Simulation summary

| Compound | Symmetry | Theory | DOS near E_F (about ±0.2 eV) [states/eV per atom] |
|---|---|---|---|
| BaGa2Ge2 (barium gallium germanide) | I4/mmm | LDA (VWN) | 0.384 |